| formula | symmetry | theory | remark | ΔH_mix relative to NaCl (Fm-3m) and NaF (Fm-3m) [meV per atom] |
|---|---|---|---|---|
| Na₂ClF | P4/mmm | PBE+D3(BJ) | doubtful: the cell and its end members may not have kept one structure | 131.1 |
| Na₄Cl₃F | Pm-3m | DFT-PBEsol | doubtful: the cell and its end members may not have kept one structure | 79.68 |